InGa2Al2P5 [Cm] was studied in PBE, where its mean P–neighbor distance (4 nearest neighbors) equals 2.422 angstrom.

Na$_{3}$MnCPO$_{7}$ [P2$_{1}$/m, no. 11] was studied in PBEsol, where its mean P–neighbor distance (4 nearest neighbors) equals 1.561 angstrom.

Within r2SCAN, In$_{6}$Ga$_{6}$AsP$_{2}$Sb$_{9}$ [P1, no. 1] is found to have a mean P–neighbor distance (4 nearest neighbors) of 2.551 angstrom.

In$_{5}$GaP$_{2}$As$_{4}$ [Pm, no. 6] was studied in PBE, where its mean P–neighbor distance (4 nearest neighbors) equals 2.574 angstrom.

Within PBEsol, InGaPSb [Pm, no. 6] is found to have a mean P–neighbor distance (4 nearest neighbors) of 2.500 angstrom.

In$_{5}$GaAs$_{5}$P [Pm, no. 6] was studied in LDA, where its mean P–neighbor distance (4 nearest neighbors) equals 2.499 angstrom and its mean As–neighbor distance (4 nearest neighbors) equals 2.584 angstrom.

Within r2SCAN, Ga$_{2}$Al$_{2}$As$_{3}$P [Fmm2, no. 42] is found to have a mean P–neighbor distance (4 nearest neighbors) of 2.382 angstrom.

Al2B2P3N [Fmm2] was studied in PBEsol, where its mean P–neighbor distance (4 nearest neighbors) equals 2.180 angstrom.

Ga$_{6}$As$_{3}$PSb$_{2}$ [P1, no. 1] was studied in PBEsol, where its mean P–neighbor distance (4 nearest neighbors) equals 2.386 angstrom.

Within PBE, Al$_{4}$SbPAs$_{2}$ [Pm, no. 6] is found to have a mean P–neighbor distance (4 nearest neighbors) of 2.441 angstrom and a mean Sb–neighbor distance (4 nearest neighbors) of 2.627 angstrom.

Within PBE, InGa5P3Sb3 [Cm] is found to have a mean P–neighbor distance (4 nearest neighbors) of 2.492 angstrom.

Ga$_{7}$AlSbP$_{2}$As$_{5}$ [Pm, no. 6] was studied in PBEsol, where its mean P–neighbor distance (4 nearest neighbors) equals 2.401 angstrom and its mean Sb–neighbor distance (4 nearest neighbors) equals 2.563 angstrom.

thortveitite-type Mn$_{2}$P$_{2}$O$_{7}$ was studied in PBE, where its mean P–neighbor distance (4 nearest neighbors) equals 1.555 angstrom.

Na$_{6}$Mn$_{2}$C$_{2}$AsPO$_{14}$ [Pm, no. 6] was studied in PBEsol, where its mean P–neighbor distance (4 nearest neighbors) equals 1.564 angstrom and its mean As–neighbor distance (4 nearest neighbors) equals 1.716 angstrom.

Within PBEsol, Ga$_{4}$Al$_{2}$Sb$_{2}$PN$_{3}$ [Pm, no. 6] is found to have a mean P–neighbor distance (4 nearest neighbors) of 2.329 angstrom and a mean Sb–neighbor distance (4 nearest neighbors) of 2.713 angstrom.

Within PBE, InAl$_{3}$N$_{2}$P$_{2}$ [Pm, no. 6] is found to have a mean P–neighbor distance (4 nearest neighbors) of 2.342 angstrom.

Within PBE, GaAlAsP [I212121] is found to have a mean P–neighbor distance (4 nearest neighbors) of 2.393 angstrom.

Within PBE, Al$_{3}$GaP$_{2}$N$_{2}$ [Cmc2$_{1}$, no. 36] is found to have a mean P–neighbor distance (4 nearest neighbors) of 2.343 angstrom.

ordered InAs$_{0.75}$P$_{0.25}$ [Cm, no. 8] was studied in PBE, where its mean P–neighbor distance (4 nearest neighbors) equals 2.605 angstrom and its mean As–neighbor distance (4 nearest neighbors) equals 2.663 angstrom.

SiP$_{2}$O$_{7}$ [P2$_{1}$/c, no. 14] was studied in PBEsol, where its mean P–neighbor distance (4 nearest neighbors) equals 1.536 angstrom.

In2Ga3AlP6 [C2] was studied in PBE, where its mean P–neighbor distance (4 nearest neighbors) equals 2.450 angstrom.

In$_{3}$PAsSb [Cm, no. 8] was studied in r2SCAN, where its mean P–neighbor distance (4 nearest neighbors) equals 2.599 angstrom.

Al$_{2}$B$_{2}$Sb$_{3}$P [Fmm2, no. 42] was studied in PBEsol, where its mean P–neighbor distance (4 nearest neighbors) equals 2.187 angstrom.

InAl$_{3}$AsPSb$_{2}$ [Pmm2, no. 25] was studied in PBE, where its mean P–neighbor distance (4 nearest neighbors) equals 2.517 angstrom.